r²SCAN predicts that a Zn atom (bonded to 5 O; 3.71 Å from the defect) at an O vacancy (charge +2; the missing O was bonded to 1 In, 1 Ga and 1 Zn; nearest metals Ga at 1.7 Å, Zn at 2.4 Å, In at 2.9 Å, Zn at 3.1 Å and In at 3.6 Å) in amorphous InGaZnO4 quenched at 270 K/ps (remark: such values missed their lab check; a learned potential made the glass; the structure isn't a minimum in HSE06) has a ⁶⁷Zn C_Q of 7.5 MHz and an EFG asymmetry parameter η of 0.84.